CdHg2Zn2Te5 [R3m] by PET-OMat-S (machine-learned potential) => stiffness matrix element C44 13.86 GPa, Poisson's ratio (Voigt–Reuss–Hill average) 0.314, longitudinal sound speed in the polycrystalline material 3.002 km s⁻¹, transverse sound velocity vt of the polycrystalline aggregate 1.563 km s⁻¹, elastic Debye temperature θD 161.1 K